Computed values

HSE gives the B_Si–P_Si complex in 3C-SiC (most stable geometry for each charge state) (remark: not checked against measurements) a defect relaxation volume for q = 0 of -9.1 Å^3, a lowest (most negative or least positive) strain derivative of the formation energy among defect orientations, (001) biaxial tension, q = 0 of 173 meV/%, a maximum dE_f/dε over defect orientations for biaxial tensile strain in the (001) plane, charge state 0 of 179 meV/%, a strain derivative of the defect formation energy for uniaxial stress along [110] (tensile strain positive), charge state 0, minimum over defect orientations of 89 meV/% and a dE_f/dε for uniaxial stress ∥ [110] (ε > 0 in tension, q = 0, max. over orientations) of 95 meV/%.